bare β-Si3N4 (10-10) surface, surface N atom (bonded to 3 Si, and to Hf of the adsorbate; 0.3 Å below the adsorbate-free surface's top heavy atom) beside reacted HfCl4 (split into Cl2Hf (on N and Si) and 2 × Cl (on Si)), surface coverage 0.76 nm⁻² by r2SCAN ΔSCF on r2SCAN+rVV10 geometries (remark: its lab check passed, but had no case like this; other products may be lower) → N 1s XPS binding energy referred to the vacuum level of the surface before adsorption and calibrated to a single measured peak 404.50 eV, N 1s core-level shift with respect to the substrate line 0.99 eV, initial-state part of BE(N 1s) − BE(substrate N 1s) 1.06 eV, N 1s XPS shift due to final-state effects, measured from the substrate's own peak -0.07 eV
clean amorphous InGaZnO4 surface, N atom (bonded to 2 C and Hf) of intact adsorbed Hf(NMe2)4, surface coverage 0.86 nm⁻² by HSE06 ΔSCF on r2SCAN+rVV10 geometries (remark: its lab check passed, but had no case like this; one small patch, and a learned potential made the glass; partly dissociated, with a bond stretched by over 18%) → N 1s XPS binding energy referred to the vacuum level of the surface before adsorption and calibrated to a single measured peak 403.68 eV
bare m-HfO2(001) surface, N atom (bonded to 2 C, and to Hf of the surface) of intact adsorbed pyridine, surface coverage 0.95 nm⁻² by PBEsol ΔSCF on r2SCAN+rVV10 geometries (remark: its lab check passed, but had no case like this; the surface is metastable, as it has a lower form; a bond of the surface opens) → N 1s XPS binding energy referred to the vacuum level of the surface before adsorption and calibrated to a single measured peak 405.81 eV
a-HfO2/a-SiO2 between TiN(001) electrodes with 1.7 extra O atoms per nm², mean line of the regular N atoms inside the electrode in a stack by r2SCAN ΔSCF (remark: one small model of the interface) → N 1s CEBE (zero at EF, scale calibrated to one measured line) 397.18 eV
am-SiO2 with a surface OH concentration of 4.1 per nm², N atom (in C2H8NOSi; bonded to 2 C and Si) of the adsorbed product of the step O-SiH(NMe2)2* + H2O → O-SiH(NMe2)(OH)* + HNMe2 (earlier: SiH(NMe2)3 binds at O-H and loses NMe2 as HNMe2), surface coverage 0.69 nm⁻² by r2SCAN ΔSCF on r2SCAN+rVV10 geometries (remark: its lab check passed, but had no case like this; one small patch, and a learned potential made the glass; the surface is metastable, as it has a lower form; the product may have lower forms) → N 1s XPS binding energy referred to the vacuum level of the surface before adsorption and calibrated to a single measured peak 404.17 eV
gaseous aminotrimethylsilane (SiMe3(NH2)), N atom (bonded to 2 H and Si), one molecule in free space by r2SCAN ΔSCF on r2SCAN+rVV10 geometries → N 1s core ionization energy (vacuum-level reference, calibrated using one measured peak) 404.08 eV, N 1s binding energy shift relative to N bonded to 3 H in gas-phase NH3 -1.44 eV, N 1s XPS shift due to initial-state effects, relative to N with 3 bonded H neighbors in NH3 vapor -0.41 eV, final-state term of ΔBE(N 1s) vs. gas-phase NH3 (reference N bonded to 3 H) -1.03 eV
bare NiAl(110) surface, N atom (bonded to 2 C and Si) of intact adsorbed SiH3(NiPr2), surface coverage 1.08 nm⁻² by r2SCAN ΔSCF on r2SCAN+rVV10 geometries (remark: its lab check passed, but had no case like this; partly dissociated, with a bond stretched by over 18%) → nitrogen 1s electron binding energy below the Fermi level after calibration against a single experimental peak 398.02 eV
bare TiN(100) surface, N atom (bonded to 2 N, and to Ti of the surface) of intact adsorbed benzotriazole, surface coverage 0.86 nm⁻² by PBEsol ΔSCF on r2SCAN+rVV10 geometries (remark: its lab check passed, but had no case like this) → nitrogen 1s electron binding energy below the Fermi level after calibration against a single experimental peak 399.89 eV, N 1s core-level shift with respect to the substrate line 2.45 eV
Ir(111), with a quarter layer of O in fcc hollows (2×2), N atom (in C6H19N3Si; bonded to 2 C and Si, and to Ir of the surface) of reacted SiH(NMe2)3 (rearranged), coverage 0.98 per nm² by PBEsol ΔSCF on r2SCAN+rVV10 geometries (remark: its lab check passed, but had no case like this; other products may be lower) → nitrogen 1s electron binding energy below the Fermi level after calibration against a single experimental peak 399.49 eV
am-Al2O3 with a surface OH concentration of 7.2 per nm², N atom (in C6H19AlN3; bonded to 2 C and Al; accepting an H bond from O) of reacted Al(NMe2)3 (turned into C6H19AlN3 (with H from the slab, on Al and O)), surface coverage 0.90 nm⁻² by HSE06 ΔSCF on r2SCAN+rVV10 geometries (remark: its lab check passed, but had no case like this; one small patch, and a learned potential made the glass; the surface is metastable, as it has a lower form; other products may be lower) → N 1s XPS binding energy referred to the vacuum level of the surface before adsorption and calibrated to a single measured peak 403.42 eV
gaseous tris(dimethylamino)(methyl)silane (SiMe(NMe2)3), N atom (bonded to 2 C and Si; one of 3 alike), one molecule in free space by RPBE ΔSCF on r2SCAN+rVV10 geometries → N 1s core ionization energy (vacuum-level reference, calibrated using one measured peak) 403.56 eV, N 1s binding energy shift relative to N bonded to 3 H in gas-phase NH3 -1.96 eV
bare (0001)-oriented ruthenium surface, N atom (in C6H18N3Sn; bonded to 2 C and Sn, and to Ru of the surface; one of 2 alike) of reacted Sn(NMe2)4 (split into C6H18N3Sn (on Ru) and C2H6N (on Ru)), surface coverage 0.99 nm⁻² by RPBE ΔSCF on r2SCAN+rVV10 geometries (remark: its lab check passed, but had no case like this; other products may be lower) → nitrogen 1s electron binding energy below the Fermi level after calibration against a single experimental peak 398.41 eV
gaseous N,N-dimethylpropylamine (NMe2Pr), N atom (bonded to 3 C), isolated molecule by RPBE ΔSCF on r2SCAN+rVV10 geometries → N 1s core ionization energy (vacuum-level reference, calibrated using one measured peak) 404.49 eV, N 1s binding energy shift relative to N bonded to 3 H in gas-phase NH3 -1.03 eV
bare (110)-oriented molybdenum surface, N atom (bonded to 2 C and Hf, and to Mo of the surface; one of 3 alike) of intact adsorbed HfCp(NMe2)3, surface coverage 0.89 nm⁻² by RPBE ΔSCF on r2SCAN+rVV10 geometries (remark: its lab check passed, but had no case like this) → nitrogen 1s electron binding energy below the Fermi level after calibration against a single experimental peak 398.92 eV
bare (111)-oriented copper surface, N atom (bonded to 2 C and Si, and to Cu of the surface) of intact adsorbed SiMe3(NMe2), surface coverage 1.14 nm⁻² by RPBE ΔSCF on r2SCAN+rVV10 geometries (remark: its lab check passed, but had no case like this; the hole is probably overscreened in this small cell) → nitrogen 1s electron binding energy below the Fermi level after calibration against a single experimental peak 399.03 eV
bare (111)-oriented rhodium surface, N atom (bonded to 2 C and Si) of intact adsorbed SiH(NMe2)3, surface coverage 1.01 nm⁻² by RPBE ΔSCF on r2SCAN+rVV10 geometries (remark: its lab check passed, but had no case like this; partly dissociated, with a bond stretched by over 18%; at best metastable, as a reacted form is lower) → nitrogen 1s electron binding energy below the Fermi level after calibration against a single experimental peak 397.90 eV
clean c-TaN(100) with a distorted structure by PBEsol ΔSCF on r2SCAN+rVV10 geometries (remark: its lab check passed, but had no case like this; the thin slab distorts; the surface is metastable, as it has a lower form) → bulk N 1s binding energy (interior line, referenced to the Fermi level, calibrated to one measured line) 398.64 eV